Computed values

HSE06 on r²SCAN geometries gives a Zn atom (bonded to 4 O; 2.61 Å from the defect) at interstitial H (charge -1; as a hydroxyl; nearest metals Zn at 2.6 Å, Zn at 2.6 Å, In at 2.7 Å, Ga at 2.8 Å and Ga at 3.1 Å) in low-density amorphous structure of InGaZnO₄ at 4.75 grams per cubic centimetre (remark: such values missed their lab check; a learned potential made the glass; metals trap two of the electrons, and in HSE06 such forms are almost never as stable as charge +1) a nuclear quadrupole coupling constant C_Q of ⁶⁷Zn of 30.1 MHz.